Simulation summary

Task: estimate the r²SCAN result for the (001) face of NiCu [#59] (outermost layer Cu, subsurface Ni).
Answer: surface energy σ 1.95 J/m^2